{"compound": "tetragonal scheelite thallium(I) perrhenate", "method": "a calculation of effective masses (r²SCAN on HSE06+D3's structure, without spin-orbit coupling)", "electron effective mass in the lightest direction [m0]": 0.99, "electron effective mass in the heaviest direction [m0]": 10.57, "DOS effective mass of electrons m_de [m0]": 4.51, "CB to CB+1 separation ΔE at the CBM k-point [eV]": 0.53, "closest approach in energy of the next band to the lowest conduction band in the vicinity of the CBM [eV]": 0.37, "abs(E_c↑ − E_c↓) [eV]": 0.00}
{"compound": "Cs2TlScCl6 (cesium thallium scandium chloride)", "space_group": "Fm-3m, #225", "method": "r2SCAN", "electron effective mass in the lightest direction [m0]": 7.721, "electron effective mass in the heaviest direction [m0]": 7.721, "DOS effective mass of electrons m_de [m0]": 11.284, "CB to CB+1 separation ΔE at the CBM k-point [eV]": 0.11, "lowest hole effective mass in any crystal direction [m0]": 0.837, "hole effective mass in the heaviest direction [m0]": 0.837}